Calculations on an O atom (bonded to 2 In, 1 Ga and 1 Zn; 3.91 Å from the defect) at interstitial H (charge +1; as a hydroxyl; nearest metals In at 2.6 Å, In at 2.6 Å, In at 3.0 Å, Ga at 3.0 Å and Zn at 3.3 Å) in low-density amorphous InGaZnO4 (4.75 g/cm³) with HSE06 on r2SCAN geometries (remark: such values missed their lab check; a learned potential made the glass) yield a quadrupole coupling C_Q of ¹⁷O of -3.05 MHz.